CH2 adsorbed on Rh(111) precovered with 1.9 acac per nm², 1.57 nm² cell, acac: acetylacetonate by optB88-vdW//rev-vdW-DF2 (remark: the same calculation in rev-vdW-DF2 missed its lab check on clean surfaces) -> reaction energy of formation from gaseous CH4 and gaseous H2 0.86 eV
OH* on Ir(211) at an EtCp precoverage of 1.6 nm⁻², supercell area of 1.82 nm² by RPBE//rev-vdW-DF2 (remark: the same calculation in rev-vdW-DF2 missed its lab check on clean surfaces) -> reaction energy of formation from gaseous H2O and gaseous H2 -0.20 eV